Simulation summary

Compound	Space group	Case	Theory	Remark	Result
cubic NiAl₇	No. 225	point defect Zn_Al (next to 12 Al), 1/28 substitution	r2SCAN+SOC	-	energy of substitution 0.25 eV
tetragonal TaIr₂Cu	No. 123	-	r2SCAN+SOC	-	electronic density of states near the Fermi level (within about 0.4 eV) 0.267 states/eV per atom
hexagonal YTaN₂	No. 194	-	PBEsol	-	elastic stiffness constant C33 521.2 GPa; elastic stiffness constant C44 182.9 GPa; νH 0.228; polycrystalline longitudinal sound velocity 6.902 km/s; polycrystalline transverse sound velocity 4.095 km/s; Debye temperature (elastic) 592.7 K
K2SiAs2	Ibam	Al substituting for Si, 1 in 10	LDA	-	calculated max. energy gap near EF 0.940 eV; calculated energy separation between the highest filled and lowest empty states 0.000 eV
orthorhombic Nb₁₁W	No. 71	(001) surface plane, 14.7 Å thin film	vdW-DF3-opt1	doubtful: it includes the strain energy of another functional's geometry	surface energy 2.64 J/m2
rhombohedral Cd₅Zn₂S₆Se	No. 160	neutral point defect Cd_Zn (next to 4 S), 42-atom supercell	HISS	-	calculated max. energy gap near EF 2.595 eV; calculated energy separation between the highest filled and lowest empty states 2.595 eV
monoclinic CoPt₃Cu₄	No. 5	-	PBEsol	doubtful: it relaxed to a cell whose proportions differ from the given one's by over 8%	V/N 12.7 Å3/atom
orthorhombic Au₂AgIn₂	No. 59	neutral point defect v_In (10-fold site), 30-atom supercell	HSE06	-	electronic density of states near the Fermi level (within about 0.4 eV) 0.295 states/eV per atom
orthorhombic GeSi₃C₃Sn	No. 38	(010) surface plane, 17.2 Å thin film	optPBE-vdW	-	workfunction 5.01 eV
Sc2AgGa	P4/mmm	Sn substituting for Ga, 1 in 8	r2SCAN+D3(BJ)-ATM	-	energy of substitution 0.17 eV
V2Mo13	P-1	(100) surface, 10.2 Å film	r2SCAN+SOC	-	workfunction 3.94 eV
tetragonal CeOs₂Si₂	No. 139	(100) surface plane, 4.2 Å thin film	PBEsol	-	surface energy 2.34 J/m2
hexagonal Sc₇P₃	No. 186	neutral point defect v_Sc (site 1 of 3), 40-atom supercell	HSE06	-	electronic density of states near the Fermi level (within about 0.4 eV) 0.602 states/eV per atom
orthorhombic Zn₅Se₄Te	No. 44	neutral point defect Znᵢ, relative to the pure elements, supercell of 30 atoms	PBEsol	-	energy of formation 2.45 eV
Pb5SSe3Te	I4mm	-	PET-OMat-S (machine-learned potential)	-	minimum optical phonon frequency ω_min at the Γ point (imaginary modes negative) -52.82 1/cm
Sr2AgGa3Al4	P-4m2	-	r2SCAN	-	unit-cell parameter a 4.364 Å; unit-cell edge length c 11.13 Å
trigonal In₂AlN₃	No. 156	neutral point defect v_In (site 2 of 4), 36-atom supercell	LDA	-	total spin moment ms of the cell 2.996 Bohr magnetons; max. atomic spin moment ms 0.793 Bohr magnetons
Th3P4-type Zr₃N₄	-	point defect Pb_Zr, 1/12 substitution	LDA	doubtful: it includes the strain energy of another functional's geometry	energy of substitution 7.82 eV
In3Al2P5	Cm	Sn substituting for Al (site 1 of 2), 1 in 6	r2SCAN	doubtful	total spin moment ms of the cell 0.250 Bohr magnetons; max. atomic spin moment ms 0.044 Bohr magnetons
tetragonal V₄Pd₅	No. 139	(001) surface plane, 5.5 Å thin film	HISS	-	workfunction 4.29 eV
trigonal IrSF	No. 156	atomically thin sheet, thickness 1 layer	r2SCAN+D3(BJ)	-	energy of cleavage 0.44 J/m2
tetragonal TiCoNiZn	No. 119	(100) surface plane, 3.8 Å thin film	vdW-DF-C09	doubtful: it includes the strain energy of another functional's geometry	surface energy 2.78 J/m2
tetragonal MgLa₂Au₃Ga₄	No. 115	neutral point defect Cᵢ, 30-atom supercell	HSE06	-	electronic density of states near the Fermi level (within about 0.4 eV) 0.348 states/eV per atom
tetragonal ZrAg₂In	No. 99	(110) surface plane, 4.5 Å thin film	r2SCAN+D3(BJ)-ATM	-	electronic density of states near the Fermi level (within about 0.2 eV) 0.853 states/eV per atom